We ran r2SCAN ΔSCF on r2SCAN+rVV10 geometries on a surface Al atom (bonded to O and 3 N; 1.8 Å below the surface's top heavy atom; one of 12 alike) of AlN(0001), with OH on three in four of the top Al atoms and H2O on the rest (remark: its lab check passed, but had no case like this; the slab has an unscreened polarization field; the surface is metastable, as it has a lower form) and found that its final-state (screening) part of the Al 2p3/2 shift (relative to the substrate's own line) is 0.27 eV.